Formula  Space group  Theory  Density of states within about 0.4 eV of the Fermi level [states/eV per atom]
Pd14AuBi  P4/mmm  AM05  1.411